When magnesium zirconium selenide (MgZrSe3) [P21/m, no. 11] is calculated with r2SCAN+rVV10, the r.m.s. amplitude of vibration of selenium parallel to the a axis at 298 K is 0.099 Å, the Se rms displacement from equilibrium along b, ⟨u_b²⟩^(1/2), at 298 K is 0.095 Å and the u_rms of Se along c at 298 K is 0.102 Å.
We ran r2SCAN+rVV10 on CoGeTe3 [R-3, no. 148] and found that its u_rms of Co along c at 298 K is 0.131 Å, its rms displacement of Co perpendicular to c at 298 K is 0.078 Å, its u_rms of Ge along c at 298 K is 0.176 Å, its rms displacement of Ge perpendicular to c at 298 K is 0.088 Å, its u_rms of Te along c at 298 K is 0.130 Å and its rms displacement of Te perpendicular to c at 298 K is 0.091 Å.
We ran DFT-r2SCAN on K2IrCl5·H2O [Pnma, no. 62] and found that its r.m.s. amplitude of vibration of oxygen parallel to the a axis at 298 K is 0.135 Å, its O rms displacement from equilibrium along b, ⟨u_b²⟩^(1/2), at 298 K is 0.161 Å, its u_rms of O along c at 298 K is 0.158 Å, its r.m.s. amplitude of vibration of hydrogen parallel to the a axis at 298 K is 0.208 Å, its H rms displacement from equilibrium along b, ⟨u_b²⟩^(1/2), at 298 K is 0.186 Å and its u_rms of H along c at 298 K is 0.213 Å.
When lithium manganese phosphate [Cmcm, no. 63] is calculated with r2SCAN+U, the r.m.s. amplitude of vibration of lithium parallel to the a axis at 298 K is 0.156 Å, the Li rms displacement from equilibrium along b, ⟨u_b²⟩^(1/2), at 298 K is 0.106 Å, the u_rms of Li along c at 298 K is 0.107 Å, the r.m.s. amplitude of vibration of manganese parallel to the a axis at 298 K is 0.089 Å, the Mn rms displacement from equilibrium along b, ⟨u_b²⟩^(1/2), at 298 K is 0.078 Å and the u_rms of Mn along c at 298 K is 0.077 Å.